| compound | case | functional | remark | typical W–W nearest-neighbor distance [angstrom] | typical d(W–nearest C) [angstrom] | typical d(W–nearest Ru) [angstrom] | typical C–C nearest-neighbor distance [angstrom] | typical d(C–nearest Ru) [angstrom] | typical Ru–Ru nearest-neighbor distance [angstrom] |
|---|---|---|---|---|---|---|---|---|---|
| amorphous solid Ru<sub>60</sub>W<sub>15</sub>C<sub>25</sub> | melt-quenched | DFT (PBEsol) | some light atoms bonded to each other; a learned potential made the glass | 2.82 | 2.11 | 2.57 | 2.93 | 2.00 | 2.60 |